Computed values

formula & system & theory & remark & result \\
\hline
clean Si(001)-2×1 & band of the Si-O stretch of OH bonded to Si (mixed with the bend of OH bonded to Si; the lower in wavenumber of 2 such; one mode per cell) at the reacting site after the step H2O(g) → OH* + H* (at the two atoms of one dimer (bare Si and bare Si)), 2.4 nm² cell & rev-vdW-DF2 & not checked against measurements; the product may have lower forms & IR intensity per cell with the field normal to the surface 72 km/mol \\
β-Si3N4(0001) with 6.0 NH2 and 6.0 NH per nm² & band of the Mo-N stretch of N bonded to Mo and Si (mixed with the twist of NH2 bonded to two Si; Si-N stretch of N bonded to Mo and Si; one mode per cell) at the reacting site before the step N-MoF5* + N2H4 → N-MoF4(NHNH2)* + HF (earlier: MoF6 binds at N-H and loses F as HF; one surface proton had also moved), 1.5 nm² cell & DFT (PBEsol) & not checked against measurements & IR intensity per cell with the field normal to the surface 210 km/mol \\
α-cristobalite SiO2(101) with 4.9 NH2 per nm² & band of the rock of CH3 bonded to N (mixed with the rock of CH3 bonded to C; the lower in wavenumber of 2 such; 5 modes per cell) at the reacting site after the step N-H* + Hf(NEtMe)4 → N-Hf(NEtMe)3* + HNEtMe, 1.6 nm² cell & DFT (PBEsol) & not checked against measurements; one of several forms of this termination; the product may have lower forms; rough, from few k-points & IR intensity per cell summed over both in-plane directions 5.6 km/mol \\
hydroxyl-terminated monoclinic HfO$_2$(-111) with 2.3 terminal and 2.3 bridged OH per nm² & band of the O-H stretch of hydrogen-bonded OH bonded to two Hf (the higher in wavenumber of 2 such; one mode per cell) at the reacting site after the step O-H* + MoO2Cl2 → O-MoO2Cl* + HCl, cell area 1.3 nm² & rev-vdW-DF2 & not checked against measurements; the product may have lower forms & IR intensity per cell with the field normal to the surface 26 km/mol \\
surface-hydroxylated α-Al$_2$O$_3$(0001) with bridge-bonded OH at an areal density of 15.3 nm⁻² & band of the bend of OH bonded to two Al (the 3rd highest in wavenumber of 3 such; one mode per cell) at the reacting site after the step O-H* + Hf(OMe)4 → O-Hf(OMe)3* + MeOH, cell area 1.4 nm² & DFT (PBEsol) & not checked against measurements; the product may have lower forms; rough, from few k-points & IR intensity per cell summed over both in-plane directions 76 km/mol \\
AlN(10-10) with 1 ML NH$_2$ atop surface Al and 1 ML H atop surface N (one per site) & band of the scissor of NH2 bonded to Al and Hf (mixed with the scissor of NH2 bonded to Al; one mode per cell) at the reacting site after the step N-H* + HfCl4 → N-HfCl3* + HCl, cell area 0.9 nm² & DFT (PBEsol) & not checked against measurements; the product may have lower forms; rough, from few k-points & IR intensity per cell summed over both in-plane directions 31 km/mol \\
Ge(100)-(2×1) with 0.5 ML OH and 0.5 ML H (one of each on every dimer, OH all on one side of the row) & band of the bend of OH bonded to Ge (2 modes per cell) at the reacting site before the step O-H* + Hf(NMe2)4 → O-Hf(NMe2)3* + HNMe2, cell area 1.3 nm² & r²SCAN+rVV10 & not checked against measurements; this method's intensities are noisy on Si and Ge, and weak ones by twofold or more & IR intensity per cell with the field normal to the surface 68 km/mol \\
GaN(10-10) with 1 ML NH$_2$ atop surface Ga and 1 ML H atop surface N (one per site) & band of the wag of NH2 bonded to Ga (mixed with the rock of NH2 bonded to Ga; 6 modes per cell), cell area 1.0 nm² & DFT (PBEsol) & not checked against measurements; rough, from few k-points & IR intensity per cell summed over both in-plane directions 710 km/mol \\